adsorbed Ir atom on fcc-Ir(210), unreconstructed surface / RPBE + transition-state theory with r2SCAN vibrations (remark: the same calculation in r2SCAN missed its lab check; this ideal face wouldn't be stable in equilibrium) / log10 of the defect's own diffusion coefficient in cm²/s at 300 °C (along [001]): -13.3
Si adatom on MoSi2(103) (C11b, Mo/Si-terminated), unreconstructed surface / PBEsol + transition-state theory with r2SCAN vibrations (remark: the same calculation in r2SCAN missed its lab check on pure metals' adatoms; this ideal face wouldn't be stable in equilibrium) / log10 of the defect's own diffusion coefficient in cm²/s at 300 °C (across [010]): -9.7
W adatom on WSi2(110) (C11b, Si/W-terminated), unreconstructed surface / PBEsol + transition-state theory with r2SCAN vibrations (remark: the same calculation in r2SCAN missed its lab check on pure metals' adatoms; its lowest form is W on Si's site plus Si adatom; this ideal face wouldn't be stable in equilibrium) / log10 of the defect's own diffusion coefficient in cm²/s at 300 °C (along [-110]): -22.4